DFT results

formula; symmetry; functional; result
La3Au2Sn4; #12; r²SCAN; "first-neighbor distance r(Au–Sn) 2.70 Å; first-neighbor distance r(La–Au) 3.21 Å; first-neighbor distance r(La–Sn) 3.29 Å"
La8MgCu2; C2/m; r²SCAN; "first-neighbor distance r(La–Cu) 2.81 Å; first-neighbor distance r(La–Mg) 3.37 Å"
SrCeScO4; #36; r²SCAN+U; "first-neighbor distance r(Sc–O) 2.04 Å; first-neighbor distance r(Ce–O) 2.27 Å; first-neighbor distance r(Sr–O) 2.37 Å"
NaMgAsTe3; #11; r²SCAN+rVV10; "first-neighbor distance r(As–Te) 2.64 Å; first-neighbor distance r(Mg–Te) 2.79 Å; first-neighbor distance r(Na–Te) 3.11 Å"
Pt2AgGe4; #12; r²SCAN; "first-neighbor distance r(Pt–Ge) 2.52 Å; first-neighbor distance r(Pt–Ag) 2.73 Å"
MgPd4In3; #139; r²SCAN; "first-neighbor distance r(Pd–In) 2.80 Å; first-neighbor distance r(Mg–Pd) 2.81 Å"
YNiCuZn; #160; r²SCAN; "first-neighbor distance r(Ni–Zn) 2.43 Å; first-neighbor distance r(Cu–Zn) 2.47 Å; first-neighbor distance r(Y–Ni) 2.74 Å"
MgPt2Zn6; #12; r²SCAN; "first-neighbor distance r(Pt–Zn) 2.68 Å; smallest zinc–zinc separation d_min 2.68 Å; first-neighbor distance r(Mg–Pt) 2.73 Å"